Computed values

r²SCAN predicts that the (010) Sr₂CaIr surface (Pnma) (slab thickness = 4.8 Å) (remark: doubtful) has a density of states within about 0.2 eV of the Fermi level of 0.510 states/eV per atom.

r²SCAN predicts that the (101) surface of Rh2Pt3 (I4/mmm) (8.1 Å film) has a density of states within about 0.2 eV of the Fermi level of 1.803 states/eV per atom.